| crystal | symmetry | functional | result |
|---|---|---|---|
| V2AlC | R3m, no. 160 | DFT-r2SCAN | V 3d partial density of states at the Fermi level per eV per V atom 1.08; Al 3p partial density of states at the Fermi level per eV per Al atom 0.094; C 2p partial density of states at the Fermi level per eV per C atom 0.043 |
| Sr3RhC4 | C2/m | DFT-r2SCAN | Sr 4d partial density of states at the Fermi level per eV per Sr atom 0.39; Rh 4d partial density of states at the Fermi level per eV per Rh atom 0.12; C 2p partial density of states at the Fermi level per eV per C atom 0.18 |
| TiCrB4 | Immm, no. 71 | DFT-r2SCAN | Ti 3d partial density of states at the Fermi level per eV per Ti atom 0.35; Cr 3d partial density of states at the Fermi level per eV per Cr atom 0.56; B 2p partial density of states at the Fermi level per eV per B atom 0.053 |
| Pd7AgGa2 | I4/mmm, no. 139 | DFT-r2SCAN | Pd 4d partial density of states at the Fermi level per eV per Pd atom 0.35; Ag 4d partial density of states at the Fermi level per eV per Ag atom 0.12; Ga 4s partial density of states at the Fermi level per eV per Ga atom 0.081; Ga 4p partial density of states at the Fermi level per eV per Ga atom 0.28 |